First-principles data

r2SCAN+rVV10//rev-vdW-DF2 predicts that the reaction Sc(MeCp)* + H* → Sc* + MeCpH* on Al/Sc-terminated Al3Sc(111) (MeCpH: 1-methylcyclopentadiene) (remark: this method puts whole depositions too far uphill) has a ΔE_rxn (species adsorbed separately) of 2.34 eV.
DFT-r2SCAN gives wurtzite ZnO with 25% Mg on the cation sublattice (stress-free, one quasi-random Zn36Mg12O48 cell) (remark: not checked against measurements) an electromechanical coupling factor kt² of 10.5 %.